r²SCAN predicts that GaCsH2 in Pnma, no. 62 has an electron effective mass of 0.63 electron masses.
r2SCAN+rVV10 predicts that C38H36 in P-1 has an electron effective mass of 7.40 electron masses.
r²SCAN predicts that PbCs2F4 in I4/mmm, no. 139 has an electron effective mass of 0.57 electron masses.
r2SCAN+rVV10 gives UCsH2Cl8 in P-1, no. 2 an electron effective mass of 13.00 electron masses.
r2SCAN+U+rVV10 gives MoAg3Cl7 in Cm, no. 8 an electron effective mass of 1.60 electron masses.
r2SCAN+rVV10 predicts that Ba2AsBr in R-3m, no. 166 has an electron effective mass of 0.45 electron masses.
r²SCAN predicts that La2LiAsO6 in C2/m, no. 12 has an electron effective mass of 0.82 electron masses.
r2SCAN+U predicts that ZnFeSi2O6 in C2/c has an electron effective mass of 0.47 electron masses.
r²SCAN gives ZnK3B5O10 in P21/c, no. 14 an electron effective mass of 0.58 electron masses.
r2SCAN+rVV10 gives PuBe2RbCl8 in R-3, no. 148 an electron effective mass of 35.00 electron masses.
r2SCAN+rVV10 gives Ba2K2O3 in C2/m, no. 12 an electron effective mass of 0.57 electron masses.
r2SCAN+rVV10 predicts that C16H30CrO4P2 in P-1 has an electron effective mass of 14.00 electron masses.
r2SCAN+U predicts that SnCr3Na3O8 in R-3m, no. 166 has an electron effective mass of 2.20 electron masses.
r2SCAN+rVV10 gives AgCaCl3 in C2/m, no. 12 an electron effective mass of 0.61 electron masses.
r2SCAN+rVV10 gives CdK3Br5 in I4/mcm, no. 140 an electron effective mass of 0.47 electron masses.
r2SCAN+rVV10 gives C16H11F3O in P-1, no. 2 an electron effective mass of 8.60 electron masses.
r²SCAN predicts that UPb2Li3S6 in C2/m, no. 12 has an electron effective mass of 17.00 electron masses.
r2SCAN+U predicts that Ba2Mn(PO4)2 in P21/c has an electron effective mass of 0.52 electron masses.
r²SCAN predicts that OsAc2TlO8 in P-1, no. 2 has an electron effective mass of 2.60 electron masses.
r2SCAN+rVV10 predicts that CsGeSbTe3 in P21/m, no. 11 has an electron effective mass of 0.32 electron masses.
r2SCAN+rVV10 predicts that Cd4HgCl8 in C2/m, no. 12 has an electron effective mass of 0.82 electron masses.
r²SCAN gives Ba3Br2F4 in I4/mmm, no. 139 an electron effective mass of 0.61 electron masses.
r2SCAN+rVV10 gives C9H10N4O2 in P-1, no. 2 an electron effective mass of 3.40 electron masses.
r²SCAN predicts that Ba3CaBi2O9 in Immm has an electron effective mass of 0.49 electron masses.
r2SCAN+rVV10 predicts that NaKCs2S2 in Ibam, no. 72 has an electron effective mass of 0.43 electron masses.
r2SCAN+rVV10 predicts that C8H13NO3S in P21, no. 4 has an electron effective mass of 1.30 electron masses.
r²SCAN gives AcAgOS in P4/nmm an electron effective mass of 0.31 electron masses.
r²SCAN predicts that Zn3HgS4 in Pmn21, no. 31 has an electron effective mass of 0.19 electron masses.
r2SCAN+rVV10 predicts that palladium dioxide in P63mc, no. 186 has an electron effective mass of 0.84 electron masses.
r2SCAN+rVV10 gives GaAg5Br8 in I-4m2, no. 119 an electron effective mass of 0.42 electron masses.
r2SCAN+rVV10 predicts that PaHSe2 in R3m, no. 160 has an electron effective mass of 4.80 electron masses.
r2SCAN+rVV10 predicts that AgUI6 in P-31m has an electron effective mass of 3.70 electron masses.